First-principles data

Formula  Symmetry  Case  Method  Remark  Result
Ti$_3$Mo$_3$IrAl  R3, No. 146  -  r²SCAN  -  ρ 8.759 g cm⁻³; average nearest-neighbor distance ⟨d$_{NN}$⟩ 2.528 Å; unit cell dimension a 7.031 Å; c-axis length 8.644 Å; average distance from the Ir site to its 12 nearest neighbors 2.776 Å
MgLa3N  Pm-3m  -  r²SCAN  -  atomic volume 27.8 Å³/atom
AuAg$_5$  P4/mmm, No. 123  -  LDA  doubtful: it includes the strain energy of another functional's geometry  heat of formation 0.01 eV atom⁻¹
Sr₂AsBr  R3̄m  biaxially strained by +2.4% in the (0001) plane  WC  -  atomic volume 32.8 Å³/atom
antifluorite Mg$_2$C  -  biaxial ε$_∥$ = +2.25%, (110) plane  r2SCAN+D4  without LO-TO splitting  ω$_{max}$(Γ) 422 cm-1
Lu6NbO12  R-3  -  r²SCAN  -  atomic volume 12.7 Å³/atom
B$_3$PSb$_2$  P3m1, No. 156  -  r²SCAN  without LO-TO splitting  ω$_{max}$(Γ) 750 cm-1
CSi$_3$  Pmmn, No. 59  -  GGA-PBEsol  -  average DOS within approximately ±0.4 eV of the Fermi level 0.156 states/eV per atom; largest normal-mode wavenumber at the simulation cell's Brillouin-zone center 780.4 cm-1